{"compound": "Si–Si bond rupture in aqueous medium with F⁻ as the etching species (silicon represented by the cluster SiF3–SiH2F)", "system": "3 further explicit waters, etchant at 1 mol/L, associative path", "method": "PBE0-D3(BJ)/SMD//B3LYP-D4", "remark": "this method missed its lab check", "Gibbs free energy of the first intermediate (adduct) relative to the separated reactants at 25 °C [kJ/mol]": -29.2, "G(TS2) − ΣG(isolated reactants) for the Si–O bond-forming step at 25 °C [kJ/mol]": -13.8, "Gibbs free energy change from the separated reactants to the second intermediate, an adduct, at 25 °C [kJ/mol]": -19.5, "ΔG(isolated reactants → IM3) at 25 °C (bond broken and new group on the center in IM3) [kJ/mol]": 16.0, "ΔG(isolated reactants → TS4 with 2 H transfers) at 25 °C [kJ/mol]": 24.1, "G_rel of the product complex (25 °C, reference: infinitely separated reactants) [kJ/mol]": -132.4}
{"compound": "O_i point defect near the interface of a-ZrO2 on a-Al2O3", "system": "2.6 Å into the amorphous Al2O3 from interface 2, bonded to 2 Al + 1 O at charge +2, bonded to 3 Al at charge -2", "method": "HISS", "remark": "one site in one model; the defect moves or rebonds away from this site; not converged with the cell's size; its depth differs with its charge; the same calculation in HSE06 missed its lab check", "(0/-2) charge transition level above the VBM of amorphous ZrO2 [eV]": 2.46}